{"formula": "C2 Nb1 Ta3", "sg": "C2/m", "xc": "r²SCAN", "average distance from the Nb site to its 3 nearest neighbors [angstrom]": 2.195}